| compound | symmetry | system | method | remark | electron work function [eV] | experiment |
|---|---|---|---|---|---|---|
| NiAl$_{2}$ | C2/m, no. 12 | (100) slab, 6.3 Å film | DFT (PBEsol) | - | 4.5 | - |
| Mo$_{2}$P$_{2}$O | R$\bar{3}$m, no. 166 | (0001) slab, 18.6 Å film | DFT-LDA | - | 5.0 | - |
| B$_{2}$CTe | R3m, no. 160 | 2D form, 2 layers | DFT-LDA | doubtful | 4.6 | - |
| HfRu | - | (110)-cut slab, about 9 Å thick, with Al for the outermost Hf | DFT (PBE) | - | 4.5 | - |
| Ag | R$\bar{3}$m, no. 166 | (11$\bar{2}$0) slab, 8.6 Å film | DFT (PBEsol) | - | 4.3 | Ag (Fm-3m): work function 4.74 eV |
| HfS$_{2}$ | - | neutral vacant S site (VS) in a sheet, 36-atom cell | DFT (PBE) | - | 5.9 | - |
| AuCuFe$_{2}$Bi$_{2}$ | P$\bar{4}$m2, no. 115 | (001) slab, 7.6 Å film | DFT (PBE) | - | 3.8 | - |
| B2 CoAl | - | (110) slab, 7.9 Å film | DFT-LDA | - | 5.1 | - |
| BiAlS$_{3}$ | P3m1, no. 156 | 2D form, 3 layers | DFT-LDA | doubtful | 3.8 | - |
| CoGe | Pm$\bar{3}$m, no. 221 | (110) slab, 10.2 Å film | DFT (PBEsol) | - | 4.7 | - |
| Cu$_{2}$Al$_{5}$ | P$\bar{1}$, no. 2 | (010) slab, 11.3 Å film | PBE+D3(BJ) | - | 4.2 | - |
| CoPd | R-3m | (10-10) surface, 5.4 Å film | DFT (PBE) | - | 4.6 | - |